DFT results

## K2MnGeF6 (space group R-3), -1% biaxial strain in the (0001) plane
GGA-PBEsol results
magnetic moment: 0.50 μB per atom

## orthorhombic Mn2FePb3 (space group Cmmm, #65)
DFT-LDA results
magnetic moment: 1.00 μB per atom

## hexagonal Fe3SnSe2 (space group P6_3/mmc, #194)
r²SCAN+rVV10 results
magnetic moment: 1.26 μB per atom

## Hf2Pt2Co2ZnGa (space group P-4m2)
vdW-DF2 results
magnetic moment: 0.28 μB per atom